Calculated properties

## Al(CH3)F2/Mo(110)
r2SCAN+rVV10//rev-vdW-DF2 results
remark: the same calculation in rev-vdW-DF2 missed its lab check on binding energies; some starts fell apart, so it may be short-lived
harmonic free energy of adsorption at 10 Pa (200 °C): -0.86 eV
harmonic free energy of adsorption at 10 Pa (300 °C): -0.60 eV
harmonic free energy of adsorption at 10 Pa (400 °C): -0.35 eV